{"compound": "W3Pt", "space_group": "P2/m", "method": "HSE06 hybrid DFT", "theoretical E_g [eV]": 0.0}
{"compound": "Ni8Sn", "space_group": "I4/mmm", "system": "(001)-plane biaxial strain: +3%, cell clamped out of plane", "method": "HSE03", "remark": "doubtful: it relaxed to a cell whose proportions differ from the given one's by over 8%", "theoretical E_g [eV]": 0.0}